When tetragonal MnAu5 in No. 123 is calculated with r2SCAN, the net spin moment is 0.71 μB/atom.
When cubic TiV2W in No. 225 is calculated with r2SCAN, the net spin moment is 0.69 μB/atom.
When monoclinic CoCrO4·H2O in No. 15 is calculated with r²SCAN+U, the net spin moment is 0.00 μB/atom.
We ran r²SCAN+U+rVV10 on cubic Cs2KMoBr6 in No. 225 and found that its net spin moment is 0.00 μB/atom.